Simulation summary

r2SCAN run on Pb2HgSeTe2 (P1) finished: formation enthalpy = -0.40 eV per atom
r2SCAN run on Ta2AlC (tantalum aluminum carbide) (R3m) finished: formation enthalpy = -0.61 eV per atom
WC run on TiMo2Pt2Al3 intermetallic (P4mm) (remark: doubtful: it includes the strain energy of another functional's geometry) finished: formation enthalpy = -0.51 eV per atom
rMS-RPBEl run on Zn2InN (zinc indium nitride) (P63/mmc) finished: formation enthalpy = 0.36 eV per atom